First-principles data

At the HSE level, Sr3La4O9 (Cc) shows a computed least direct gap of 5.33 eV and a computed band gap with spin-orbit coupling of 5.30 eV.

At the HSE level, CaS (P63/mmc) shows a computed least direct gap of 3.98 eV and a computed band gap with spin-orbit coupling of 3.64 eV. Experiment gives CaS (Fm-3m) a smallest direct gap of 5.3 eV. Experiment gives CaS (NaCl type, Fm-3m) a band gap of 4.43 eV (single crystal, 2 K, indirect, X conduction band to Γ valence band).